Calculated properties

At the r²SCAN+rVV10 level, a slab model of the orthorhombic Pca21 Hf₀.₅Zr₀.₅O₂ (101) surface (free-standing, 8 cation layers) (1×2 slab, polar along c, layer-by-layer Hf/Zr ordering, each 74 Å² cell carrying 1 added OH⁻ on its positive face and as many H⁺ on its negative face) (remark: not checked against measurements; includes the effect of the field from its faces' net charge; the bare film is only metastable) shows a H₂O uptake energy of the bare film, normalised to the number of charge pairs placed on its faces (negative if favourable) of -3.749 eV.
According to r²SCAN+rVV10, an O vacancy near the interface of amorphous Al2O3 on monolayer WSe2 (3.8 Å into the amorphous Al2O3 from interface 2, at a site bonded to 3 Al, Fermi level at the VBM of monolayer WSe2, against O2 molecules) (remark: one site in one model; a nearby site is lower; a lower state of another sort isn't counted; not checked against measurements) has an E^f (q = 0) of 6.40 eV.